First-principles data

At the RPBE//rev-vdW-DF2 level, SiHF adsorbed on the (110) facet of tetragonal-phase MoSi₂ terminated by molybdenum and silicon (remark: the same calculation in rev-vdW-DF2 missed its lab check) shows a reaction energy to form it from the gases HF, SiH₄ and H₂ of -1.51 eV. According to rev-vdW-DF2, cyclo-C(C)CCHCHCH adsorbed on the Ni/Si-terminated NiSi(111) surface (remark: this method missed its lab check; the surface itself rearranges) has a formation energy referenced to gas-phase CH₄ and H₂ of 7.19 eV. At the optB88-vdW//rev-vdW-DF2 level, CH3CC(O)CHC adsorbed on Ru(0001) (remark: the same calculation in rev-vdW-DF2 missed its lab check) shows a reaction energy to form it from the gases CH₄, H₂O and H₂ of 4.77 eV. At the RPBE//rev-vdW-DF2 level, CH3CH(CH)NC(CH3)NCH(CH)CH3 adsorbed on Co(0001) (remark: the same calculation in rev-vdW-DF2 missed its lab check) shows a reaction energy to form it from the gases CH₄, NH₃ and H₂ of 11.11 eV.